{"formula": "chlorine-assisted abstraction H2O* + Cl* → HCl* + OH* on Mo(110) precovered with 5.3 Cl per nm²", "case": "slab area 1.12 × 10⁻¹⁴ cm² per cell", "xc": "RPBE//rev-vdW-DF2", "remark": "the saddle has no imaginary mode on a rigid slab; the layer rearranges into a higher form than its reference, and a lower one may exist; the clean surface's value is doubtful", "difference in gas-referenced transition-state energy between the covered and clean surfaces (covered − clean) [eV]": 0.42}